Simulation summary

Within ωB97X-D3(BJ), gaseous TeCl(SH) (name: chloro(sulfanyl)tellurium) is found to have a Te–Cl interatomic distance of 2.331 Å, a Te–S interatomic distance of 2.331 Å and a Cl–Te–S angle of 100 °.
gaseous TeCl(OiPr)⁻ (doublet, anion of: chloro(isopropoxo)tellurium) was studied in ωB97X-D3(BJ), where its Te–Cl interatomic distance equals 2.677 Å, its Te–O interatomic distance equals 2.067 Å and its Cl–Te–O angle equals 177 °.